Calculated properties

At the harmonic transition-state theory on rev-vdW-DF2 level, the surface reaction AlF* + H* = Al* + HF* on the Al/Ni-terminated (110) facet of NiAl (remark: this method missed its lab check on barriers; no saddle was found on the path) shows a 200 °C forward rate constant per site at unit coverages, log10(k/s⁻¹) of -11.6, a 300 °C forward rate constant per site at unit coverages, log10(k/s⁻¹) of -6.9 and a 400 °C forward rate constant per site at unit coverages, log10(k/s⁻¹) of -3.6.

According to PBE0-D3(BJ), gaseous ScCl3(CO) has a d(Sc-Cl), centre to ligand of 2.283 Å, a d(Sc-C), centre to ligand of 2.412 Å, a partial charge on the central Sc from IAO population analysis of 1.19 e and a Bader charge of the central Sc atom of 1.99 e.

According to RPBE//rev-vdW-DF2, the reaction Ru(Me-amd)2(CO)2* → Ru(Me-amd)(CO)2* + Me-amd* on Ru(0001) precovered with 10.1 H per nm² (1.59 nm² cell, Me-amd: N,N'-dimethylacetamidinate) (remark: the search may have missed a lower arrangement of the layer; DFT didn't follow the whole path) has an E_TS − E(gas-phase reactant) of 0.75 eV.

At the HSE06 (partly with r2SCAN force constants) + T-matrix and Boltzmann transport level, the Nb_In defect in bixbyite In₂O₃ (In site with C2 symmetry, charge state +2, free-carrier scattering neglected, defect concentration 1 × 10²⁰ cm⁻³) (remark: the same calculation in r2SCAN missed its lab check on dopants that give free carriers) shows a lattice thermal conductivity at 300 K with defect scattering from the mass difference only of 12.7 W/m·K.

According to PBE0-D3(BJ)/SMD//B3LYP-D4, the aqueous cleavage of the B-N bond of B(OH)2-NHBH2 (a cluster model of boron nitride) by F⁻ (explicit solvation by 3 further H2O, 1 mol dm⁻³ etchant, by an associative mechanism) (remark: this method missed its lab check) has a maximum Gibbs energy rise from the reactants or any minimum to a later transition state at 25 °C of 112.6 kJ/mol and a log10(k_Eyring/s⁻¹) per bond at 25 °C with 1 mol/L etchant of -6.9.

At the DD-PBE0 on HSE06 geometries level, the Cu_Hf defect in ordered Hf₀.₅Zr₀.₅O₂ (Pc) (polar orthorhombic phase, Hf and Zr in alternate (001) planes, charge +2, spin 3/2, about C1 symmetry, nucleus: O with 1 Hf at 2.04 Å, 1 Zr at 2.15 Å and 1 O at 2.31 Å, 2.88 Å from the atom with the most spin) (remark: a lower, rearranged state exists) shows an isotropic hyperfine interaction with the oxygen-17 nucleus of -12.8 MHz, an axial component of the ¹⁷O hyperfine tensor, (A∥ − A_iso)/2 of -36.0 MHz, an electric quadrupole interaction constant eQV_zz/h of O-17 of -11.5 MHz and a N↑ − N↓ in the atom's Voronoi cell of 0.692 electrons.

According to HSE06 (relaxed in HSE06), N on O's site in amorphous In-Zn oxide (In:Zn = 1:3) (at an O site originally bonded to In at 2.08 Å, In at 2.11 Å, Zn at 2.15 Å, In at 2.35 Å) (remark: a learned potential made the glass; not checked against measurements, and a related check on crystals missed; one site in one model) has a (0/+) level's depth below the conduction band minimum of -0.44 eV, a (-/0) level's depth below the conduction band minimum of 0.33 eV, a (-/+) level relative to the valence band maximum of 2.23 eV, a (0/+) level relative to the valence band maximum of 2.62 eV and a (-/0) level relative to the valence band maximum of 1.85 eV.

At the ωB97M-V//r2SCAN+rVV10 level, (benzene)(1,3-cyclohexadiene)ruthenium adsorbed on β-Si3N4(0001) with 6.0 F and 6.0 NH per nm² (molecular adsorption, coverage 0.67 nm⁻²) (remark: not checked against measurements) shows an E_slab+ads − E_slab − E_ads,free of -0.76 eV.

According to r2SCAN-D4//ωB97X-D3(BJ), the gas-phase dissociative ionization e⁻ + CHF2CHF → CHF2CF + H⁺ + 2 e⁻ (parent molecule: 1,2,2-trifluoroethyl radical) (remark: not checked against measurements) has a thermochemical threshold E_th(0 K) of 17.97 eV.

At the r2SCAN+rVV10//rev-vdW-DF2 level, surface-bound SiH on the Si-terminated (112) plane of tetragonal-phase WSi₂ (slab area 1.24 × 10⁻¹⁴ cm² per cell) (remark: not checked against measurements; the surface itself rearranges; lies above a mixture of thinner and denser layers in rev-vdW-DF2; may be far too high, as forms that rebuild the surface were set aside) shows an E_f per adsorbate at 7.2 nm⁻² (average, referenced to SiH₄(g) and H₂(g)) of -0.28 eV.

According to DFT (PBEsol), GaAs (F4̄3m) (pure shear stress on the (111) plane in the [112̄] direction) (remark: not checked against measurements) has an engineering shear strain at peak shear stress of 28 %.

According to rev-vdW-DF2, adsorbed CH₂CCH on Mo(110) has a Bader net charge Q_ads of -1.24 e, a work function shift on adsorption at 1 adsorbate per 1.12 nm² of -0.25 eV and an upper end of the adsorbate's harmonic vibrational spectrum of 3060 cm^-1.